First-principles data

PBE predicts that AuAg9InSn (P4mm) has a formation energy of 0.0 eV/atom.
LDA predicts that ZrSi5C6 (P3m1) has a hole mass (harmonic mean over directions) of 0.274 m_e.